With HSE06, we obtain for the Mg-Sc-In compound MgSc2In (C2/m) an atomic volume of 22.5 A^3/atom.
Calculations on Zn2CaCs2Se2S2 (C2/m) with HSE06 yield an atomic volume of 28.6 A^3/atom.
Calculations on Hf2Te3SCl4 (Cm) with r2SCAN+D3(BJ) yield an atomic volume of 27.0 A^3/atom.
With CHGNet 0.3.0 (machine-learned potential), we obtain for the La-Zn compound La3Zn2 (I4/mmm) an atomic volume of 28.9 A^3/atom.
Calculations on Al3GaP3Sb (Amm2) with HSE06 yield an atomic volume of 22.5 A^3/atom.
With PET-OMat-S (machine-learned potential), we obtain for the Sc-Rh-Ni-Ga compound Sc4Rh2NiGa (R-3m) an atomic volume of 17.2 A^3/atom.
With r2SCAN, we obtain for NbTaCN (P3m1) an atomic volume of 11.2 A^3/atom.
Calculations on Hf2TaSe6 (hafnium tantalum selenide) (R-3) with rev-vdW-DF2 yield an atomic volume of 23.6 A^3/atom.
With r2SCAN, we obtain for the Mn-Fe-Co-Pd compound Mn2Fe4CoPd5 (Pmm2) (remark: not the ground state) an atomic volume of 13.8 A^3/atom.
With PET-OMAD-S (machine-learned potential), we obtain for AlGa3PN2As (Pm) an atomic volume of 15.6 A^3/atom.
With PBEsol, we obtain for Ti5Ni6Al (Immm) an atomic volume of 12.8 A^3/atom.
Calculations on the Mn-Ru-Co-Ga compound MnRuCoGa (F-43m) with PET-OMat-S (machine-learned potential) yield an atomic volume of 12.6 A^3/atom.